DFT results

r2SCAN+rVV10 predicts that initially unpassivated platinum (111) surface with chlorine adsorbed to an areal density of 7.5 atoms/nm² (A = 0.80 nm² per surface cell) (remark: r2SCAN+rVV10's magnetism here may be an artefact) has a mean atoms-in-molecules (AIM) charge by Bader partitioning for added Cl with Pt coordination number 2 of -0.30 e and a mean Cl-Pt bond length for added chlorine bonded to 2 Pt of 2.410 Å.

r2SCAN ΔSCF on r2SCAN+rVV10 geometries predicts that an Al atom (bonded to Cl, and to O of the surface) of intact adsorbed AlCl on surface-hydroxylated (0001) α-Al2O3 (areal density of bridging OH = 15.3 nm⁻²) (surface coverage 0.73 nm⁻²) (remark: not checked against measurements; partly dissociated, with a bond stretched by over 18%) has a core-level Al 2p3/2 binding-energy shift (relative to Al bonded to Cl in gaseous aluminium monochloride) of -4.40 eV, an initial-state part of the Al 2p3/2 shift (relative to Al bonded to Cl in gaseous aluminium monochloride) of -2.70 eV and a final-state (screening) part of the Al 2p3/2 shift (relative to Al bonded to Cl in gaseous aluminium monochloride) of -1.70 eV.

r2SCAN gives an O atom (bonded to 2 In and 2 Ga; 3.69 Å from the defect) at interstitial H (charge +1; as a hydroxyl; nearest metals Ga at 2.5 Å, Zn at 2.7 Å, In at 2.8 Å, Ga at 3.4 Å and Ga at 3.4 Å) in amorphous In-Ga-Zn oxide (In:Ga:Zn = 1:3:2) (remark: not checked against measurements; a learned potential made the glass; without the cell's charged background, about 0.2 eV higher per unit of positive charge; with the core hole its sign may differ) an O 1s binding energy shift in the initial-state approximation, relative to the O mean in the pristine film of 0.34 eV and an initial-state O 1s core-level shift (CLS) from the same atom's binding energy in the pristine structure of -0.06 eV.

HSE06 on r2SCAN+rVV10 geometries gives polar orthorhombic (Pca21) Hf0.5Zr0.5O2 with Y on 6.25% of the cation sites and compensating vacancies on 1.56% of the O sites ((111) film at -2% biaxial strain, one quasi-random Hf15Zr15Y2O63 cell, uniform polarization reversal with oxygen crossing the cation planes, through Pbcm) a computed energy gap (at the transition state) of 4.86 eV.